First-principles data

According to LAK on r2SCAN geometries, a Ga atom (bonded to 6 O; 3.51 Å from the defect) at an O vacancy holding one H (charge -1; as H on metal; the missing O was bonded to 1 In, 1 Ga and 1 Zn; nearest metals Ga at 1.8 Å, Zn at 2.1 Å, In at 2.6 Å, Zn at 2.7 Å and Zn at 3.3 Å) in am-InGaZnO4 (remark: such values missed their lab check; a learned potential made the glass; it may ionize in a larger cell; metals trap two of the electrons, and in HSE06 such forms are almost never as stable as charge +1; includes a lasting rearrangement of the glass) has a ⁷¹Ga quadrupole coupling constant (C_Q) of 17.5 MHz. According to PBEsol + Landauer transport, nitrogen at the Σ11 [1-10](332) symmetrical tilt grain boundary in body-centered cubic molybdenum (interstitial solute, 1.07×10¹⁴ atoms/cm²) (remark: the same calculation in r2SCAN missed its lab check on pure metals' clean boundaries; may not be converged) has a ΔRA relative to the clean boundary of 0.014 fΩ m², an area-normalized resistance of 0.900 fΩ m², a mean electron reflection probability of 52.9 % and a conductance per area from the Landauer formula of 0.5877 ×10¹⁵ S/m². According to PBEsol on HSE06 geometries, the arsenic-aluminum pair (AsSi–AlSi) in low quartz (SiO2) (charge +1, spin 1/2, about C1 symmetry, nucleus: As with 4 O at 1.65 to 1.68 Å, part of the defect, 4.05 Å from the atom with the most spin) (remark: HSE06, which gave the structure, may spread the hole too far; the isotropic part lacks core polarization; in a test radical the isotropic part was over 25% off the all-electron value) has a ⁷⁵As isotropic hyperfine coupling constant a_iso of -1.37 MHz and a ⁷⁵As dipolar hyperfine coupling A_dip (A∥ = A_iso + 2A_dip) of 0.11 MHz. According to HSE06, a rhenium interstitial (Re_i) in diamond cubic Si [Fd-3m, cubic] (M_tot = 0 μ_B at q = +1, M_tot = 1 μ_B at q = 0) (remark: such energies were too low in their lab check) has an E_em for electron capture at q = +1 (vertical, if radiative) of 0.34 eV, an optical ionization energy (vertical) for electron detrapping from charge 0 of 0.39 eV, a vertical photoluminescence energy for hole capture at charge 0 of 0.75 eV and a vertical photoionisation energy for hole release from charge state +1 of 0.80 eV. According to optB88-vdW//rev-vdW-DF2, the reaction Rh(EtCp)(cod)* + O* → Rh(cyclo[CH2CH2CHCHCH2CHCHCH])(EtCp)* + OH* on Rh(111) (cod: 1,5-cyclooctadiene) (remark: the same calculation in rev-vdW-DF2 missed its lab check) has an activation barrier with respect to the separately adsorbed reactants of 1.37 eV. According to rev-vdW-DF2, the reaction H2O* + Cl* → HCl* + OH* on the Ni(111) surface has a stretched O-H bond length in the TS geometry (bond breaking) of 2.06 angstrom, a H-Cl separation at the saddle point for the nascent bond of 1.31 angstrom, a TS imaginary mode frequency with a frozen slab (absolute value) of 131 1/cm, a net adsorbate charge at the transition state from Bader analysis of -0.57 e and a change in forward activation energy on including zero-point energy of -0.13 eV. At the rev-vdW-DF2 level, the bond scission of adsorbed CH3CH2CH2C that gives CH3CH2CHC* and H* on tungsten (110) (remark: not checked against measurements) shows a ΔE of reaction with adsorbates at infinite separation of -0.17 eV. According to PBE0-D3(BJ) on r2SCAN+rVV10 geometries, one Ne atom in amorphous SiO2 (OH/Si = 1/6, modeled as Si36O75H6) (diffusion bottleneck of a single cell, in an Si7O7 ring, centered 2.15 Å from the closest atom of the guest-free glass, closest contact d(Ne–O) = 2.52 Å) (remark: not checked against measurements; the glass is a bond-switching model) has an activation energy for permeation, from the gas phase to the top of the easiest path through the glass of 0.34 eV and an E_a for diffusion (highest transition state on the easiest route through the glass vs. the most stable site) of 0.43 eV. At the transition-state theory on optB88-vdW//r2SCAN+rVV10 level, the reaction O-H* + MoCl5 → O-MoCl4* + HCl at a full inhibitor layer of butanethiol (bound by BuSH + OH* → C4H9S* + H2O; 2.7 per nm²), less one molecule per cell, on amorphous TiO2 with 4.1 OH/nm² (at a gas pressure of 10 Pa, in a 1.46 nm² simulation cell) (remark: not checked against measurements; from a constrained structure, not a true saddle; one patch of a glass that a learned potential made; other bonds change too; the separated products may be too high; the true top may be higher; with estimated vibrations) shows a log10 of the net turnover frequency in s⁻¹ at 250 °C, neglecting competing reactions of -0.4, a log10 of the net turnover frequency in s⁻¹ at 400 °C, neglecting competing reactions of 1.0 and a log10 of the net turnover frequency in s⁻¹ at 550 °C, neglecting competing reactions of 0.6. According to RPBE, Pd–vacancy pair on the Si sublattice in Pd2Si [P-62m, hexagonal] (remark: not checked against measurements; the crystal distorts easily, so it may depend on the cell) has an E_bind for Si vacancy and Pd on Si's site (> 0 is attractive) of 0.03 eV. According to r2SCAN, silver replacing gallium (AgGa) in monoclinic Ga2O3 (Ga sublattice position coordinated by 6 O atoms, mean separation 2.00 Å, total spin magnetization 2 μB (charge state 0), 1 μB (charge state -1)) (remark: such barriers missed their lab check, and real ones can be far lower) has a Marcus barrier for electron capture in charge state 0 of 0.04 eV. According to harmonic transition-state theory on r2SCAN+rVV10//rev-vdW-DF2, the reaction CH3CH2CH2* → CH3CH2CH* + H* on Al/Sc-terminated Al3Sc(111) (remark: the same calculation in rev-vdW-DF2 missed its lab check on barriers) has a decadic logarithm of the forward rate coefficient in s⁻¹ at 200 °C of 4.2, a decadic logarithm of the forward rate coefficient in s⁻¹ at 300 °C of 5.7, a decadic logarithm of the forward rate coefficient in s⁻¹ at 400 °C of 6.8 and a log₁₀(k_−1/s⁻¹), reverse step, per site with θ = 1 for each reacting adsorbate, T = 300 °C of 1.3. According to HSE06, the nitrogen self-interstitial (N_i) in c-BN (charge 0, spin 1/2, about D2 symmetry, nucleus: B with 4 N at 1.56 to 1.59 Å, 2.84 Å from the atom with the most spin, mean of 4 alike) (remark: in a test radical the isotropic part was over 25% off the all-electron value) has an A(¹¹B) principal value (smallest in magnitude) of -0.03 MHz, an intermediate-magnitude principal value of the ¹¹B hyperfine tensor of -0.40 MHz, a ¹¹B hyperfine tensor eigenvalue of largest magnitude of 2.27 MHz and a core spin-polarisation contribution to the ¹¹B Fermi contact term of 0.09 MHz. At the HISS level, a vacant indium site (VIn) in bixbyite In2O3 (In sublattice position coordinated by 6 O atoms, mean separation 2.19 Å, total spin magnetization 1 μB (charge state 0), 0 μB (charge state -1)) (remark: one charge is never the lowest (negative U)) shows a mass-weighted atomic displacement between the relaxed 0 and -1 charge states of 3.45 amu^½ Å and a maximum atomic displacement between charge states 0 and -1 of 0.13 angstrom. At the RPBE//rev-vdW-DF2 level, N2O(ad) → NO(ad) + N(ad) on EtCp/Ru(0001) (EtCp precoverage 1.9 × 10¹⁴ cm⁻²) (simulation cell of 1.59 nm² in the surface plane) (remark: not checked against measurements) shows a ΔE of reaction with adsorbates at infinite separation of -2.62 eV. According to transition-state theory on optB88-vdW//r2SCAN+rVV10, the reaction Mo(MeCp)(CO)2(NO) → Mo(MeCp)(CO)(NO)* + CO (Mo(MeCp)(CO)2(NO) = dicarbonyl(methylcyclopentadienyl)(nitrosyl)molybdenum) on β-Si3N4(0001) with 6.0 OH and 6.0 NH per nm² (1.50 nm² cell, gas at 10 Pa) (remark: r2SCAN+rVV10 missed its lab check on sticking probabilities; a lower path may exist; the slab has a lower form; with estimated vibrations) has a log10 k_fwd (k_fwd in s⁻¹, adsorbed reactant) at 250 °C of -2.0. According to LAK + Boltzmann transport with a constant mean free path, NaCu4S4 [P-3m1, trigonal] (at the r2SCAN equilibrium geometry) (remark: not checked against measurements) has a transverse orbital magnetoresistance ratio averaged over three axes for field times mean free path of 100 T nm of 0.95 %, a transverse orbital magnetoresistance ratio averaged over three axes for field times mean free path of 1000 T nm of 43 %, an orbital Δρ/ρ (B ∥ I, three-axis average, Bℓ = 100 T nm) of 1.6 % and an orbital Δρ/ρ (B ∥ I, three-axis average, Bℓ = 1000 T nm) of 35 %. At the B2GP-PLYP-D3(BJ)//ωB97X-D3(BJ) level, the electron-induced dipolar dissociation of gaseous LuH3 into H⁻ and LuH2⁺ (remark: not checked against measurements) shows a 0 K thermochemical limit for the reaction of 8.84 eV. According to r2SCAN, an O atom (bonded to 1 In and 2 Ga; 2.84 Å from the defect) at interstitial H (charge -1; as H on metal; nearest metals In at 1.8 Å, Ga at 2.3 Å, Ga at 2.9 Å, In at 3.0 Å and Ga at 3.2 Å) in amorphous In-Ga oxide (In:Ga = 1:1) (remark: such values missed their lab check; a learned potential made the glass; usually not the lowest form at this charge) has a C_Q(¹⁷O) of 5.14 MHz and an asymmetry parameter of the nuclear quadrupole interaction of 0.31. According to BEEF-vdW on rev-vdW-DF2 geometries, an ordered monolayer of the thiol C11H24S (R-SH → RS* + ½ H2, R = undecyl) on clean cobalt (0001) surface (coverage 5.44 molecules nm⁻², 2 per surface cell) (remark: not checked against measurements; uncertain by about 0.2 μB) has an adsorbate-induced shift in the spin moment of the FM slab of -0.4 μB per molecule. At the r2SCAN+rVV10//rev-vdW-DF2 level, dissociation of adsorbed C2H4 into 2 adsorbed CH2 on the Al/Rh-terminated RhAl(110) surface (remark: the same calculation in rev-vdW-DF2 missed its lab check) shows an energy barrier for the surface reaction from the adsorbed initial state of 1.95 eV and an energy of the activated complex relative to the reactant in the gas phase of 0.68 eV. According to RPBE on r2SCAN+rVV10 geometries, one Pt atom on free-standing pristine monolayer 1H-MoTe2 (remark: not checked against measurements) has a trans-sheet penetration energy barrier measured from the deepest adsorption or binding site of 0.88 eV. At the PBE0-D3(BJ)//ωB97X-D3(BJ) level, gaseous Sn(SiCl3)Cl3 (name: trichloro(trichlorosilyl)tin) (remark: not checked against measurements) shows a VIE of 10.32 eV, an adiabatic IP of 9.71 eV, a vertical first electron affinity of 0.99 eV, an electron affinity (adiabatic) of 2.38 eV and an anion vertical detachment energy of 3.60 eV. At the HSE06 on r2SCAN geometries level, a hydroxyl's H at interstitial H (charge -1; with two electrons trapped on metals) in amorphous In-Zn oxide (In:Zn = 5:1) (remark: such values missed their lab check, which had only other elements; a learned potential made the glass; most sites may ionize in a larger cell; most sites include a lasting rearrangement of the glass; most sites are probably less stable than at charge +1) shows an average absolute value of C_Q(²H) across 8 sites of 0.197 MHz, a minimum magnitude of the ²H quadrupolar coupling constant C_Q over 8 sites of 0.110 MHz, a max. absolute ²H QCC (C_Q, 8 sites) of 0.282 MHz and a 1σ spread in the magnitude of C_Q(²H) across 8 sites of 0.058 MHz.